Calculated properties

Ba2H4Pd in Pnma; G0W0@r²SCAN, before the exciton; one-shot GW bandgap before subtracting the exciton binding energy: 2.56 eV
CdO3Sn in Pnma; G0W0@r²SCAN, before the exciton; one-shot GW bandgap before subtracting the exciton binding energy: 2.83 eV
GeLi2O3 in Cmc21; G0W0@r²SCAN, before the exciton; one-shot GW bandgap before subtracting the exciton binding energy: 7.00 eV
BaGe2O5 in Cmce; G0W0@r²SCAN, before the exciton; one-shot GW bandgap before subtracting the exciton binding energy: 4.64 eV
O12Si5Tl4 in C2/c; G0W0@r²SCAN, before the exciton; one-shot GW bandgap before subtracting the exciton binding energy: 5.41 eV
barite-type BaO4Se; G0W0@r²SCAN, before the exciton; one-shot GW bandgap before subtracting the exciton binding energy: 7.50 eV
Lu2O2(O2) in C2/m; G0W0@r²SCAN, before the exciton; one-shot GW bandgap before subtracting the exciton binding energy: 6.43 eV
BaY2O4 in Pnma; G0W0@r²SCAN, before the exciton; one-shot GW bandgap before subtracting the exciton binding energy: 5.48 eV
Ba3O6Sc2 in I4/mmm; G0W0@r²SCAN, before the exciton; one-shot GW bandgap before subtracting the exciton binding energy: 3.80 eV
Cd3BeS4 in I-42m; G0W0@r²SCAN, before the exciton; one-shot GW bandgap before subtracting the exciton binding energy: 3.05 eV
SrZnO2 in Pnma; G0W0@r²SCAN, before the exciton; one-shot GW bandgap before subtracting the exciton binding energy: 4.47 eV
monoclinic Al2O4Sr; G0W0@r²SCAN, before the exciton; one-shot GW bandgap before subtracting the exciton binding energy: 7.33 eV
CsF3MoO2 in Imma; G0W0@r²SCAN, before the exciton; one-shot GW bandgap before subtracting the exciton binding energy: 6.90 eV
Ge3Mg2O8 in C2/m; G0W0@r²SCAN, before the exciton; one-shot GW bandgap before subtracting the exciton binding energy: 6.33 eV
CO7SiY2 in P-1; G0W0@r²SCAN, before the exciton; one-shot GW bandgap before subtracting the exciton binding energy: 8.14 eV
Ba2BiInS5 in Cmc21; G0W0@r²SCAN, before the exciton; one-shot GW bandgap before subtracting the exciton binding energy: 2.65 eV
F6MgPb in R-3; G0W0@r²SCAN, before the exciton; one-shot GW bandgap before subtracting the exciton binding energy: 7.48 eV
GeAsSe in Pnna; G0W0@r²SCAN, before the exciton; one-shot GW bandgap before subtracting the exciton binding energy: 2.54 eV
Cs2Mo3O10 in C2/c; G0W0@r²SCAN, before the exciton; one-shot GW bandgap before subtracting the exciton binding energy: 5.94 eV
perovskite CaZrS3 in Pnma; G0W0@r²SCAN, before the exciton; one-shot GW bandgap before subtracting the exciton binding energy: 2.30 eV
zircon-type LuO4V in I41/amd; G0W0@r²SCAN, before the exciton; one-shot GW bandgap before subtracting the exciton binding energy: 5.15 eV
Ba2HoTaO6 in Fm-3m; G0W0@r²SCAN, before the exciton (remark: 4f levels left out); one-shot GW bandgap before subtracting the exciton binding energy: 5.56 eV
CeO5Te in C2/c; G0W0@r²SCAN, before the exciton; one-shot GW bandgap before subtracting the exciton binding energy: 4.26 eV
Ag3F6In in P21/c; G0W0@r²SCAN, before the exciton; one-shot GW bandgap before subtracting the exciton binding energy: 3.68 eV
MgO7S2 in P-1; G0W0@r²SCAN, before the exciton; one-shot GW bandgap before subtracting the exciton binding energy: 10.17 eV
P2Te2O9 in Cc; G0W0@r²SCAN, before the exciton; one-shot GW bandgap before subtracting the exciton binding energy: 6.04 eV
K2O4S in Pnma; G0W0@r²SCAN, before the exciton; one-shot GW bandgap before subtracting the exciton binding energy: 9.05 eV
Ca7Hf12HgO32 in Cm; G0W0@r²SCAN, before the exciton; one-shot GW bandgap before subtracting the exciton binding energy: 5.28 eV
Ca2CeO4 in Pbam; G0W0@r²SCAN, before the exciton; one-shot GW bandgap before subtracting the exciton binding energy: 5.21 eV
Bi2Mo3O12 in P21/c; G0W0@r²SCAN, before the exciton; one-shot GW bandgap before subtracting the exciton binding energy: 4.18 eV
Na3VO4 in Pmn21; G0W0@r²SCAN, before the exciton; one-shot GW bandgap before subtracting the exciton binding energy: 7.04 eV
O4SiZn2-IV; G0W0@r²SCAN, before the exciton; one-shot GW bandgap before subtracting the exciton binding energy: 5.62 eV